First-principles data

crystal & space group & system & functional & remark & result \\
\hline
titanium niobium oxide TiNbO4 & P-4m2 & - & WC & - & average DOS within approximately ±0.2 eV of the Fermi level 0.704 states/eV per atom; near-EF spin polarization 83.84 %; max. atomic spin moment ms 0.358 Bohr magnetons \\
ordered Sn0.4Ge0.3Si0.3 & R3m & - & DFT (PBEsol) & - & average DOS within approximately ±0.2 eV of the Fermi level 0.122 states/eV per atom \\
intermetallic LiRhPtBi & F-43m & at 3 gigapascals & rSCAN & doubtful: the average over energy may be far from the value at the Fermi level itself, and can even change the other way & average DOS within approximately ±0.2 eV of the Fermi level 0.863 states/eV per atom \\
Li & Fm-3m & +3% biaxial strain in the (111) plane, other dimensions held & DFT (PBEsol) & - & average DOS within approximately ±0.2 eV of the Fermi level 0.502 states/eV per atom; average Fermi velocity 8.012 10⁵ m/s; E_strained − E_unstrained 3.978 meV/atom; average in-plane stress (σxx + σyy)/2 (tensile > 0) 0.931 GPa \\
ordered Sn1.5Ge0.5C & I-4m2 & -0.75% [110] uniaxial strain & RPBE & - & average DOS within approximately ±0.2 eV of the Fermi level 0.134 states/eV per atom; E_strained − E_unstrained 0.422 meV/atom; uniaxial stress (tension positive) -0.683 GPa \\
intermetallic RhAl3 & P-6m2 & - & revPBE & - & average DOS within approximately ±0.2 eV of the Fermi level 0.485 states/eV per atom; average Fermi velocity 5.293 10⁵ m/s \\
Pt3Al & Pm-3m & - & DFT (r2SCAN) & - & average DOS within approximately ±0.2 eV of the Fermi level 0.636 states/eV per atom; average Fermi velocity 4.026 10⁵ m/s \\
Co2HfSi2 & I4/mmm & -4.5% biaxial strain in the (001) plane & DFT (PBE) & - & average DOS within approximately ±0.2 eV of the Fermi level 0.484 states/eV per atom; E_strained − E_unstrained 67.29 meV/atom; average in-plane stress (σxx + σyy)/2 (tensile > 0) -18.78 GPa \\
Ga2NP & P-6m2 & - & DFT-LDA & doubtful & average DOS within approximately ±0.2 eV of the Fermi level 0.048 states/eV per atom \\
ZnSe2 & P63/mmc & - & r2SCAN+D3(BJ) & doubtful & average DOS within approximately ±0.2 eV of the Fermi level 0.721 states/eV per atom \\
titanium osmium phosphide TiOsP & P-62m & (10-10) plane strained biaxially by -3% & rSCAN & doubtful: the average over energy may be far from the value at the Fermi level itself, and can even change the other way & average DOS within approximately ±0.2 eV of the Fermi level 0.651 states/eV per atom \\
Sb2O3 & P42/mcm & - & DFT-LDA & doubtful & average DOS within approximately ±0.2 eV of the Fermi level 0.127 states/eV per atom \\
InGaAsSb & R3m & +2% biaxial strain in the (0001) plane & DFT (r2SCAN) & - & average DOS within approximately ±0.2 eV of the Fermi level 0.071 states/eV per atom \\
intermetallic AuCuIn4 & I422 & - & WC & doubtful: the k-mesh, or the interpolation on it, may be too coarse & average DOS within approximately ±0.2 eV of the Fermi level 0.376 states/eV per atom \\
ScPtCdAl & F-43m & - & PBEsol+SOC & - & average DOS within approximately ±0.2 eV of the Fermi level 0.464 states/eV per atom; average Fermi velocity 4.766 10⁵ m/s \\
PtCuAsS2 & Cmc21 & - & r2SCAN+SOC & doubtful & average DOS within approximately ±0.2 eV of the Fermi level 0.059 states/eV per atom \\
rock-salt SiC & Fm-3m & - & r2SCAN+D3(BJ) & - & average DOS within approximately ±0.2 eV of the Fermi level 0.102 states/eV per atom \\
cobalt germanide Co3Ge2 & P-6m2 & under uniaxial strain of +1.5% in the [0001] direction, other dimensions fixed & DFT (PBEsol) & - & average DOS within approximately ±0.2 eV of the Fermi level 0.990 states/eV per atom; near-EF spin polarization -35.29 %; max. atomic spin moment ms 0.818 Bohr magnetons; E_strained − E_unstrained 3.014 meV/atom; uniaxial stress (tension positive) 5.125 GPa \\
BaCuRuAs2 & I-4m2 & +1.5% biaxial strain in the (001) plane & DFT (r2SCAN) & - & average DOS within approximately ±0.2 eV of the Fermi level 0.656 states/eV per atom; E_strained − E_unstrained 2.880 meV/atom; average in-plane stress (σxx + σyy)/2 (tensile > 0) 1.488 GPa \\
hafnium vanadium sulfide HfVS4 & - & free-standing 2D crystal, uniaxially strained in-plane by +1.6%, normal to a shortest lattice vector, remaining dimensions unchanged & DFT (PBEsol) & - & average DOS within approximately ±0.2 eV of the Fermi level 0.458 states/eV per atom; near-EF spin polarization 83.50 %; max. atomic spin moment ms 0.991 Bohr magnetons; E_strained − E_unstrained 1.792 meV/atom; uniaxial stress (tension positive) 1.188 N/m \\
platinum silicide PtSi & Pm-3m & in the unit cell of CoSi & DFT (PBEsol) & - & average DOS within approximately ±0.2 eV of the Fermi level 0.221 states/eV per atom; average Fermi velocity 11.81 10⁵ m/s \\
LuTaS2Se2 & - & sheet & rSCAN & - & average DOS within approximately ±0.2 eV of the Fermi level 0.096 states/eV per atom \\
TaSnS2Se2 & P3m1 & - & PBE+D3(BJ) & - & average DOS within approximately ±0.2 eV of the Fermi level 0.484 states/eV per atom \\
intermetallic CoSn2 & I4/mcm & (001) plane strained biaxially by +3% & DFT (PBEsol) & - & average DOS within approximately ±0.2 eV of the Fermi level 0.514 states/eV per atom; E_strained − E_unstrained 23.14 meV/atom; average in-plane stress (σxx + σyy)/2 (tensile > 0) 6.658 GPa \\
scandium lead carbide Sc3PbC & Pm-3m & (001) plane strained biaxially by +0.75% & DFT (PBE) & - & average DOS within approximately ±0.2 eV of the Fermi level 0.534 states/eV per atom; E_strained − E_unstrained 1.484 meV/atom; average in-plane stress (σxx + σyy)/2 (tensile > 0) 1.685 GPa \\
intermetallic Sn2Al & I4/mmm & under uniaxial strain of -4.5% in the [110] direction, other dimensions fixed & DFT (PBEsol) & - & average DOS within approximately ±0.2 eV of the Fermi level 0.526 states/eV per atom \\
Nb3Ru2Al3 & Pmm2 & - & revTPSS & - & average DOS within approximately ±0.2 eV of the Fermi level 0.622 states/eV per atom \\
1T-TiSe2 & - & (0001) plane strained biaxially by +3% & PBE+D3(BJ) & - & average DOS within approximately ±0.2 eV of the Fermi level 0.298 states/eV per atom; average Fermi velocity 3.477 10⁵ m/s; E_strained − E_unstrained 14.46 meV/atom; average in-plane stress (σxx + σyy)/2 (tensile > 0) 3.799 GPa \\
SiGa & F-43m & - & DFT (r2SCAN) & - & average DOS within approximately ±0.2 eV of the Fermi level 0.560 states/eV per atom; average Fermi velocity 7.994 10⁵ m/s \\
PbSiGe2 & P-4m2 & - & DFT (r2SCAN) & - & average DOS within approximately ±0.2 eV of the Fermi level 0.056 states/eV per atom; arithmetic mean of the Voigt and Reuss shear moduli 35.50 GPa; VRH Young's modulus 88.55 GPa; elastic stiffness coefficient c11 113.6 GPa; elastic stiffness coefficient c12 22.80 GPa; elastic stiffness coefficient c13 39.58 GPa \\
ordered Hf0.75Zr0.25N & Imm2 & +2% [010] uniaxial strain & DFT (r2SCAN) & - & average DOS within approximately ±0.2 eV of the Fermi level 0.256 states/eV per atom; E_strained − E_unstrained 7.399 meV/atom; uniaxial stress (tension positive) 10.21 GPa \\
titanium molybdenum nitride TiMoN2 & Pmm2 & - & DFT (PBEsol) & doubtful & average DOS within approximately ±0.2 eV of the Fermi level 0.081 states/eV per atom \\